Simulation summary

Fe2Al (P-3m1) by HSE06 (remark: doubtful: it includes the strain energy of another functional's geometry) => ΔE_f -0.15 eV atom⁻¹
strontium stannate (No. 74), W_Sn center, sublattice concentration 1/6 by r2SCAN+D3(BJ)-ATM => calculated widest band gap in the vicinity of the Fermi level 3.110 eV, calculated ε(lowest unoccupied) − ε(highest occupied) 0.000 eV; vs measured: undoped SrSnO3 (Pnma): band gap 4.0 eV (approximate value)